Computed values

Crystal & Space group & measured & Method & K$_0$ [GPa] \\
\hline
monoclinic HfSnGe$_2$Si$_4$O$_{16}$ & C2 & - & SevenNet-0 (machine-learned potential) & 13 \\
Li2AgCd & F-43m & - & PBEsol & 49 \\
Si3Ge3N8 & R-3m & - & PBE & 254 \\
rhombohedral Cd$_2$Zn$_3$S$_3$Te$_2$ & R3m & - & PBEsol & 56 \\
InGaSSe & R3m & - & PBE+D3(BJ) & 31 \\
AlInGa4P4As2 & Cm & - & GFN1-xTB (tight binding) & 68 \\
CsRb2TaO8 & I-42m & - & LDA & 42 \\
Al3AsP2 & Cmc21 & - & PBE & 77 \\
orthorhombic HfTiN$_2$ & Pmmn & - & MACE-MPA-0 (machine-learned potential) & 274 \\
orthorhombic IrNiSi$_2$ & Pmn2$_1$ & - & PET-OMat-S (machine-learned potential) & 186 \\
GeSiO4 & Pmmm & - & rigid-ion Morse (force field) & 293 \\
orthorhombic ZnScGaO$_4$ & Imma & - & PBE & 154 \\
monoclinic Na$_3$ICl$_2$ & C2/c & - & SevenNet-0 (machine-learned potential) & 18 \\
HfWFe4 & P63mc & - & PET-OMat-S (machine-learned potential) & 145 \\
rhombohedral LN & R3c & bulk modulus = 114.9 GPa (trigonal, single crystal, 293 K, Hill average of single-crystal constants, adiabatic, resonance) & PET-OMat-S (machine-learned potential) & 105 \\
cubic Cd$_4$TeSe$_3$ & P-43m & - & revPBE+D3(BJ) & 49 \\
tetragonal Si$_4$C$_2$SnGe & I-4 & - & r2SCAN+D3(BJ) & 126 \\
cubic Co$_3$Fe & Pm-3m & - & EAM (force field) & 161 \\
rhombohedral Pb$_2$CGe & R3m & - & SevenNet-l3i5 (machine-learned potential) & 42 \\
monoclinic Pt$_2$SSe$_2$Te & Cm & - & PET-MAD-S 1.6 (machine-learned potential) & 39 \\
HfZrSn2S8 & Pm & - & PET-OMAD-S+D3(BJ) (machine-learned potential) & 45 \\
tetragonal AlInN$_2$ & P-4m2 & - & PBE & 155 \\
monoclinic Hf$_5$ZrCN$_5$ & Cm & - & PET-MAD-S 1.6 (machine-learned potential) & 223 \\
monoclinic YScGaAlN$_4$ & P2/m & - & PBE & 162 \\